Compound & Space group & System & Theory & Remark & Result \\
\hline
Sr2Na2AsPO8 & Amm2 & - & r2SCAN & - & electron band mass 0.49 mₑ \\
CMn2 & P-3m1, #164 & keeping the CV2 lattice & MACE-MPA-0 (machine-learned potential) & - & lowest zone-centre optic mode frequency (negative when imaginary) 168.3 1/cm \\
Ba6S8Sn & Fm-3m, #225 & - & PET-MAD-S 1.6 (machine-learned potential) & - & lowest zone-centre optic mode frequency (negative when imaginary) 54.87 1/cm \\
BInSb2 & P-4m2, #115 & -1% axial strain in the [100] direction & PET-OMat-S (machine-learned potential) & - & strain energy 0.326 meV atom⁻¹; uniaxial stress (tension positive) -0.383 GPa \\
Hg6SSeTe4 & P3m1 & - & Stillinger-Weber (force field) & - & modulus of rigidity (Hill average) 15.93 GPa; isotropic Young's modulus in the Voigt–Reuss–Hill (VRH) scheme 42.95 GPa; stiffness matrix element C11 69.69 GPa; stiffness matrix element C12 37.90 GPa; stiffness matrix element C13 33.89 GPa; stiffness matrix element C33 73.03 GPa \\
BrF2IO2Pb4 & Cmm2, #35 & - & HSE06 & - & formation enthalpy -1.49 eV atom⁻¹ \\
ordered Sn0.5Ge0.2Si0.3 & Imm2, #44 & -2.4% (100) biaxial strain, out-of-plane dimension fixed & MACE-MPA-0 (machine-learned potential) & without LO-TO splitting & highest-frequency Γ mode without LO–TO splitting 392 1/cm \\
AsLaPt & I41md, #109 & biaxially strained by +1.5% in the (110) plane & SevenNet-0 (machine-learned potential) & - & lowest zone-centre optic mode frequency (negative when imaginary) 42.77 1/cm \\